First-principles data

Crystal  Symmetry  Case  Theory  Remark  Spin population summed over all As atoms [electrons]  Spin population summed over all B atoms [electrons]  Spin population summed over all Ga atoms [electrons]
zinc-blende GaAs  F-43m  B on Ga's site next to Ga on As's site, charge +1, spin 1/2, about Cs symmetry  DD-PBE0 on HSE06 geometries  probably depends on the cell's size  0.43  0.00  0.57